Calculated properties

formula; space group; system; functional; remark; result
interstitial H2 in low-density a-InGaZnO4 (5.53 g/cm³); -; EF at the CBM, relative to H2 gas; DD-PBE0; "a learned potential made the glass; not checked against measurements"; site-to-site scatter (one standard deviation) of formation energies beside voids, with H2 remaining whole in charge state 0 0.05 eV
SiCH3 on the Si-terminated C49-TiSi2(021) surface (a < c < b); -; -; rev-vdW-DF2; -; "shortest bond from adsorbate Si to surface Si 2.56 Å; d_min(Si–Ti), adsorbate Si to surface Ti 2.69 Å; C–H bond length in the adsorbate 1.10 Å; C–Si bond length in the adsorbate 1.89 Å"
wurtzite AlN; P63mc; Ge on Al's site next to Si on Al's site, in its lowest form at each charge; DFT-HSE06; "the pair may not be bound; its two charges lie on unlike sites or axes; not checked against measurements"; "thermodynamic transition level ε(+2/0) relative to the valence band maximum at a hydrostatic volumetric strain of -1.5% 4.168 eV; thermodynamic transition level ε(+2/0) relative to the valence band maximum at a hydrostatic volumetric strain of +1.5% 4.028 eV; (+2/0) charge transition level above the VBM at -2% biaxial strain in the (001) plane 4.267 eV; (+2/0) charge transition level above the VBM at +2% biaxial strain in the (001) plane 3.897 eV; CTL (+2/0) from the valence band edge at -1% strain, [100] uniaxial loading, most favourable orientation 4.128 eV; CTL (+2/0) from the valence band edge at +1% strain, [100] uniaxial loading, most favourable orientation 4.059 eV"
gaseous CH2NH2; -; name: aminomethyl radical; B2GP-PLYP-D3(BJ)//ωB97X-D3(BJ); the ion is at best metastable; adiabatic electron affinity (AEA) -0.63 eV
clean Ru(0001) surface; -; reacted W(NtBu)2(NMe2)2 (split into C10H24N3W (on Ru) and C2H6N (on Ru)), at a coverage of 0.63/nm²; r2SCAN on r2SCAN+rVV10 geometries; other products may be lower; work function after adsorption 3.45 eV
Si-Si scission by OH⁻(aq) (Si model cluster: Si(OH)3-SiH2OH); -; with 3 extra explicit water molecules and 1 M etchant, via an associative route; PBE0-D3(BJ)/SMD//B3LYP-D4; "this method missed its lab check; the change with temperature is unreliable"; log10(k_Eyring/s⁻¹) per bond at 80 °C with 1 mol/L etchant 4.9
N dangling bond (backed by two Ga and one Al) with added H near the interface of SiO2 on the polar faces of Al0.25Ga0.75N; -; 1.1 Å deep in Al0.25Ga0.75N, interface 2, N-face (000-1) Al0.25Ga0.75N/SiO2; DFT-HSE06; "one site in one model; a lower structure may be missing; not checked against measurements"; "binding energy (positive if bound) relative to interstitial H 4.8 Å into the Al0.25Ga0.75N (Fermi level at the VBM of Al0.25Ga0.75N) 1.62 eV; binding energy (positive if bound) relative to interstitial H 4.8 Å into the Al0.25Ga0.75N (Fermi level at mid-gap of Al0.25Ga0.75N) 3.37 eV; binding energy (positive if bound) relative to interstitial H 4.8 Å into the Al0.25Ga0.75N (Fermi level at the CBM of Al0.25Ga0.75N) 1.83 eV"
SiHCl3 + (CH3)2NNH2 → SiHCl2NHN(CH3)2 + HCl protolysis transition state in the gas phase; -; on the S = 0 spin surface; ωB97X-D3(BJ); -; "magnitude of the imaginary wavenumber 146 cm^-1; net charge of the first reactant fragment from Hirshfeld population analysis -0.32 e"
Gd-doped monoclinic Hf0.5Zr0.5O2 (P21/c) with Gd on 6.25% of cation sites and charge-compensating vacancies on 1.56% of O sites; -; coherent with the (001) plane of the polar phase at -1% biaxial strain, in its own most stable orientation, one SQS supercell (Hf15Zr15Gd2O63); r2SCAN+rVV10; -; "crystal density 8.063 g/cc; effective polar phonon frequency ω_eff 354 cm^-1"
amorphous InGaZnO_x (In/Ga/Zn molar ratio 2/2/1); -; "O atom (bonded to 1 In, 1 Ga and 1 Zn; 2.56 Å from the defect) at interstitial H (charge -1; as H on metal; nearest metals In at 1.8 Å, In at 1.9 Å, Ga at 2.7 Å, Ga at 3.2 Å and In at 3.4 Å)"; LAK on r2SCAN geometries; "such values missed their lab check; a learned potential made the glass; usually not the lowest form at this charge"; ¹⁷O quadrupolar coupling constant C_Q 5.35 MHz
S_Mo at the (114)[1-10] symmetric tilt grain boundary in C11b MoSi2; -; Mo substitutional site, 2.2 Å off the boundary plane, 1 solute/0.81 nm²; DFT-r2SCAN; not checked against measurements; solute binding energy relative to a substitutional site in bulk MoSi2, negative if bound -1.96 eV
SiFI2* → SiFI* + I* step on the Si-terminated PtSi(011) slab (axes b < a < c); -; -; rev-vdW-DF2; the saddle has no imaginary mode on a rigid slab; "Si–I distance in the transition state, breaking bond 2.83 Å; net Bader charge of the adsorbate at the transition state 0.02 e; ZPE correction to Ea,fwd -0.02 eV"